## TiNbRu$_3$Al$_3$ intermetallic (Pmm2)
PBEsol results
electronic DOS in a window of about ±0.2 eV centered on the Fermi energy: 0.731 states/eV per atom

## cadmium bromide (CdBr$_2$), free-standing 2D crystal, +1% in-plane uniaxial strain perpendicular to the shortest lattice vector
HSE06 results
theoretical VBM–CBM gap: 4.26 eV

## zinc titanium oxide (Zn$_2$TiO$_4$) (I4/mmm)
PBEsol results
formation enthalpy: -1.81 eV/atom
lab value: Zn2TiO4 (spinel, Fd-3m): formation enthalpy -1652.1 kJ/mol, or -2.4461 eV/atom (298.15 K)

## AlIn3Ga4As6Sb2 (Pm), on the lattice of AlIn3Ga4P6Sb2
HSE06 results
theoretical smallest direct gap: 0.627 eV

## SrNbO3 (P63mc), at 15 GPa
HSEsol results
remark: doubtful
theoretical VBM–CBM gap: 1.03 eV

## iron gallium silicide (Fe$_5$Ga$_4$Si) (P4/mmm)
BEEF-vdW results
electronic DOS in a window of about ±0.2 eV centered on the Fermi energy: 1.014 states/eV per atom
spin polarization near E$_F$: -58.97 %
maximum spin magnetic moment on a single atom: 0.766 μ_B

## VNi3 (P63/mmc)
PET-OMat-S (machine-learned potential) results
lowest zone-centre optic mode frequency (negative when imaginary): 143.6 cm^-1

## copper lead fluoride (CuPbF$_6$) (P$\bar{3}$1c)
r²SCAN results
electronic DOS in a window of about ±0.4 eV centered on the Fermi energy: 0.271 states/eV per atom
spin polarization near E$_F$: -97.87 %
maximum spin magnetic moment on a single atom: 0.867 μ_B

## ScZrTaO6 (P-31c), on the lattice of ScTiTaO6
TPSS results
effective mass of electrons: 1.19 m0

## hafnium molybdenum tin selenide (HfMoSn$_2$Se$_8$) (C2/m), -0.75% isotropic strain within the (010) plane
HSE06 results
theoretical VBM–CBM gap: 0.00 eV

## C4H12P10S8 (P-1)
r²SCAN+D3(BJ) results
effective mass of electrons: 1.48 m0

## Ru6Cu2IrCo6 (Cm)
HISS results
remark: not the ground state
net magnetization: 1.47 μ_B/atom